r2SCAN+U run on monoclinic Mn2O5V (space group C2/c, #15) finished: VB1–VB2 splitting in the spin channel of the VBM = 0.13 eV
r2SCAN+rVV10 run on NaPb2PuBr8 (space group P-1) finished: VB1–VB2 splitting in the spin channel of the VBM = 0.15 eV, separation of the valence-band edges of the two spin channels = 0.96 eV
r2SCAN+U run on monoclinic O2W finished: VB1–VB2 splitting in the spin channel of the VBM = 0.00 eV
r2SCAN+rVV10 run on triclinic CF6NS3Sb (space group P-1, #2) finished: VB1–VB2 splitting in the spin channel of the VBM = 0.01 eV